Simulation summary

Task: estimate the r²SCAN+rVV10 result for the reaction Mo(NMe2)4 → C8H23MoN4* + H* (by C-H scission; Mo(NMe2)4 = tetrakis(dimethylamido)molybdenum) on bare Ru(0001) surface (1.01 nm² cell) (remark: crowded by its periodic images).
Answer: Bader charge of the reacting Ru atom at the transition state 0.03 e, Bader charge of the reacting C atom at the transition state 0.21 e and Bader charge of the reacting H atom at the transition state -0.04 e